First-principles data

TlLaTe4 (P4/nbm) by DFT (r2SCAN) -> cell volume per atom 35.9 A^3/atom
ordered La₂Ge₀.₁₂₅Si₂.₈₇₅O₉ (Cm) by DFT (r2SCAN) -> cell volume per atom 14.5 A^3/atom
Ge1 Li1 N1 O1 (Pca2₁) by r2SCAN+rVV10 -> cell volume per atom 10.8 A^3/atom
Ba3Fe3TaSi2O14 (P321) by hybrid DFT (HSE06) -> cell volume per atom 14.5 A^3/atom
Zr6Ru7Ga16 (Fm-3m) by DFT (r2SCAN) -> cell volume per atom 16.1 A^3/atom
O6 W1 Zn3 (R3) by DFT (r2SCAN) -> cell volume per atom 10.7 A^3/atom
Ca3 Co16 Ga1 O32 (P1) by r2SCAN+U -> cell volume per atom 11.2 A^3/atom
Co1 Ge1 Mg1 (P4/nmm) by DFT (r2SCAN) -> cell volume per atom 15.2 A^3/atom